DFT results

orthorhombic AgBiHf₂O₆ in Pmc2₁, #26; r²SCAN; ΔEf -2.59 eV per atom
Li6PdBr8 in I4/mmm, no spin; r²SCAN; ΔEf -1.45 eV per atom
triclinic Cu₄Gd₄K₇Mo₈O₄₀ in P1, #1; r²SCAN; ΔEf -2.21 eV per atom
orthorhombic Cs₂H₅Rh in Fmm2, #42; r²SCAN; ΔEf -0.25 eV per atom
triclinic Co₂O₅V in P-1, #2; GGA-PBE; ΔEf -1.52 eV per atom
cubic Ga₈NbRe in Pm-3m, #221; r²SCAN; ΔEf -0.18 eV per atom
monoclinic BiK₂ScTe₄ in P2/m, #10; HSE; ΔEf -1.06 eV per atom
orthorhombic NNa₃O₃ in Amm2, #38; GGA-PBE; ΔEf -0.97 eV per atom